Calculated properties

With GGA-PBEsol, we obtain for NaGaSe2 (I-42d) a hole mass (harmonic mean over directions) of 0.454 m_e, an elastic constant C11 of 63.82 GPa, an elastic constant C12 of 26.03 GPa, an elastic constant C13 of 26.21 GPa, an elastic constant C33 of 24.15 GPa and an elastic constant C44 of 16.06 GPa.

With PET-MAD-S 1.6 (machine-learned potential), we obtain for Sn substituting for Cd in wurtzite CdS (P63mc) (1 in 24) a substitution energy of 1.6 eV.

Calculations on a N-for-O substitution (N_O) in Sr2TiOsO6 (strontium titanium osmium oxide) (Fm-3m) (1 out of 18) with GGA-PBEsol yield a density of states within about 0.4 eV of the Fermi level of 0.393 states/eV per atom.

With mBEEF, we obtain for Cd3SSeTe (P63mc) a theoretical band gap of 0.7 eV.

With HSE03, we obtain for an In-for-Sn substitution (In_Sn) in La3SnO3 (lanthanum tin oxide) (C2/m) (1 out of 4) (remark: doubtful: the average over energy may be far from the value at the Fermi level itself, and can even change the other way) a density of states within about 0.4 eV of the Fermi level of 0.150 states/eV per atom.

Calculations on the (001) surface of ZrIr2Si (Cmcm) (10.3 Å film) with GGA-PBEsol yield a work function of 4.6 eV.

Calculations on Fr2NbF6 (P-3m1) with r²SCAN yield a density of states within about 0.4 eV of the Fermi level of 0.922 states/eV per atom.

Calculations on an As-for-N substitution (As_N) (site 6 of 6) in YTa3N6 (yttrium tantalum nitride) (P21/m) (1 out of 24) with HSE yield a substitution energy of 4.5 eV.

Calculations on a (11-20) film of RuB (about 7 Å thick) with r²SCAN yield a theoretical band gap of 0.0 eV.

Calculations on a neutral Cl interstitial in Cs3MnCl5 (I4/mcm) (36-atom cell, from the pure elements) with r²SCAN yield a formation energy of -0.2 eV.

With r²SCAN, we obtain for Pd substituting for Pt (next to 4 Co and 8 Fe) in Fe4CoPt3 (C2/m) (1 in 12) (remark: doubtful: the cells may differ in a second way, such as a distortion that only some of them made, so their differences needn't come from the stated change) a lattice constant a of 5.489 Å, a lattice constant b of 5.496 Å, a lattice constant c of 7.594 Å, a mean distance from the doped site to its 12 nearest neighbours of 2.649 Å and a change in volume per atom of -0.084 %.

With r²SCAN, we obtain for a (100)-oriented surface of ZnSb2 (zinc antimonide) (P21/c) (9.8 Å slab) a surface energy of 0.3 J/m2.